Computed values

r2SCAN on r2SCAN+rVV10 geometries gives a surface Ru atom (bonded to H and 9 Ru; level with the adsorbate-free surface's top heavy atom) beside intact adsorbed Hf(NEtMe)4 on bare (0001)-oriented ruthenium surface (coverage 0.63 per nm²) a ground-state q_Bader(Ru) of -0.01 e and a Bader charge of Ru with the core hole (hole charge included) of -0.28 e.